Computed values

With r2SCAN, we obtain for monoclinic RhMgNa2O4 (P2/m) a product of resistivity and electron mean free path along the least favourable axis of 262 ×10⁻¹⁶ Ω m² and a spin polarization of the current of -100 %.
With r2SCAN, we obtain for RbKCuF6 (P312) an effective mass of electrons in the (001) plane of 50 m_e and an electron effective mass along [001] of 29 m_e.
Calculations on orthorhombic MnLaRbS3 (Cmcm) with r²SCAN+rVV10 yield a normalized first moment of the occupied Mn 3d projected density of states about the VBM of -2.44 eV, a 3p orbital population per S atom (occupied states) of 4.9 and a normalized first moment of the occupied S 3p projected density of states about the VBM of -2.07 eV.
With r²SCAN shifted to the HSE06 gap with spin–orbit coupling, we obtain for BiB3S6 (P1) a calculated blueshift of the absorption onset from the bandgap of 0.31 eV, a direct absorption onset at α = 10 μm⁻¹ of 2.08 eV, a direct optical absorption coefficient α at λ = 589 nm of 11 per μm and a η_max of an ideal 0.5 μm thick solar cell (direct transitions only) of 22.0 %.
With r²SCAN+U, we obtain for rhombohedral IrMn2Ba3O9 (R-3m) a bulk modulus B of 109 GPa.
Calculations on Ta7Ir (Pm-3) with r2SCAN yield a 5d orbital population per Ta atom (occupied states) of 4.0, a DOS-weighted average of E − EF over occupied Ta 5d states of -2.14 eV, a 5d orbital population per Ir atom (occupied states) of 7.8 and a DOS-weighted average of E − EF over occupied Ir 5d states of -3.36 eV.
With r2SCAN, we obtain for tetragonal ZnPd2Ti3 (P4mm) a 3d orbital population per Ti atom (occupied states) of 2.9, a DOS-weighted average of E − EF over occupied Ti 3d states of -1.54 eV, a 4d orbital population per Pd atom (occupied states) of 9.3, a DOS-weighted average of E − EF over occupied Pd 4d states of -3.82 eV, a 3d orbital population per Zn atom (occupied states) of 9.9 and a DOS-weighted average of E − EF over occupied Zn 3d states of -7.47 eV.
With r²SCAN+rVV10, we obtain for monoclinic LiGaN4H8 (P21/c) a 11 component of the elastic stiffness tensor in Voigt notation of 38.2 GPa, a 12 component of the elastic stiffness tensor in Voigt notation of 8.0 GPa, a 13 component of the elastic stiffness tensor in Voigt notation of 6.7 GPa, a 22 component of the elastic stiffness tensor in Voigt notation of 30.2 GPa, a 23 component of the elastic stiffness tensor in Voigt notation of 10.0 GPa and a 33 component of the elastic stiffness tensor in Voigt notation of 60.2 GPa.
With r²SCAN+U shifted to the HSE06 gap, we obtain for CaMo2O2(PO4)2 (C2/c) a real part of the refractive index at 589 nm with the electric field 3° off the a axis of 1.87, a refractive index at 589 nm for light polarized along b of 1.49 and a refractive index at 589 nm approximately along c* of 1.92.
With r2SCAN, we obtain for hexagonal GaPtTh (P-62m) a product of resistivity and electron mean free path along the least favourable axis of 40.4 ×10⁻¹⁶ Ω m².
With r²SCAN with spin–orbit coupling, we obtain for monoclinic UCa2Na2S6 (C2/m) a VB spin splitting of 0.00 meV, a valence-band spin-splitting coefficient α of 0.00 eV Å, a spin-orbit-induced spin splitting in the conduction band of 0.00 meV and a spin-splitting parameter α of the conduction band of 0.00 eV Å.
With HSE06, we obtain for rhombohedral Nb2ZrIn2S6 (R32) a size of the largest magnetic moment inside any niobium atomic sphere of 0.21 Bohr magnetons and a size of the largest magnetic moment inside any zirconium atomic sphere of 0.14 Bohr magnetons.
With r2SCAN, we obtain for tetragonal Cu2Pt9W (P4/mmm) a 5d orbital population per W atom (occupied states) of 4.8, a DOS-weighted average of E − EF over occupied W 5d states of -4.01 eV, a 5d orbital population per Pt atom (occupied states) of 8.9, a DOS-weighted average of E − EF over occupied Pt 5d states of -3.66 eV, a 3d orbital population per Cu atom (occupied states) of 9.8 and a DOS-weighted average of E − EF over occupied Cu 3d states of -2.10 eV.
With r2SCAN, we obtain for triclinic GaPt2Pd4 (P1) an average net Bader charge per Pd atom of -0.06 e, an average net Bader charge per Pt atom of -0.27 e and an average net Bader charge per Ga atom of 0.80 e.
Calculations on monoclinic Fe2Tl3NaCl8 (C2) with r²SCAN+U+rVV10 yield an energy above hull (E_hull) of 66 meV per atom, a density of 4.42 g/cm³ and a heat of formation with spin-orbit effects included of -1.236 eV/atom.
With r2SCAN, we obtain for tetragonal Ru5Ti4Y (P4/mmm) a volume-normalized absorption cross section of a small nanosphere in water (400–700 nm) of 7.7 μm²/μm³ and a volume-normalized absorption cross section of a small nanosphere in water (700–1350 nm) of 3.1 μm²/μm³.
Calculations on monoclinic HgMgCl4 (C2/m) with r²SCAN+rVV10 shifted to the HSE06 gap yield a direct absorption onset at α = 1 μm⁻¹ of 4.15 eV, a calculated blueshift of the absorption onset from the bandgap of 0.46 eV, a direct absorption onset at α = 10 μm⁻¹ of 4.68 eV, a direct optical absorption coefficient α at λ = 589 nm of 0.00 per μm and a η_max of an ideal 0.5 μm thick solar cell (direct transitions only) of 0.0 %.
Calculations on tetragonal AlHgCs2Br5 (I4mm) with r²SCAN+rVV10 yield an Al NQCC (absolute value) of 3.39 MHz and a position of the highest-frequency peak in the aluminum NQR spectrum of 1.02 MHz.
Calculations on orthorhombic Mg4Sr3Ge4 (Immm) with r2SCAN yield an average net Bader charge per Sr atom of 1.31 e, an average net Bader charge per Mg atom of 1.46 e and an average net Bader charge per Ge atom of -2.44 e.
With HSE06, we obtain for monoclinic GaCu3F8 (C2) a size of the largest magnetic moment inside any copper atomic sphere of 0.81 Bohr magnetons.
With r²SCAN+rVV10, we obtain for rhombohedral PaOBr (R-3m) a density-of-states mass of conduction electrons of 6.8 m_e, a conduction band effective density of states Nc at room temperature of 4.5e+20 per cm³, an energy offset of the next same-spin conduction band of 0.03 eV, a hole effective mass mp* of 12 m_e, a hole density-of-states effective mass of 10 m_e and an effective density of states in the valence band at room temperature of 8.3e+20 per cm³.
With r2SCAN, we obtain for monoclinic Ti2ZrO6 (Cm) an average net Bader charge per Zr atom of 2.74 e, an average net Bader charge per Ti atom of 2.34 e and an average net Bader charge per O atom of -1.24 e.
Calculations on Sc2Ir5P2 (P4/mmm) with r2SCAN yield a bulk modulus B of 234 GPa.
Calculations on hexagonal Tb5Ge3C (P63/mcm) with r2SCAN yield a formation energy from the elements of -0.86 eV/atom.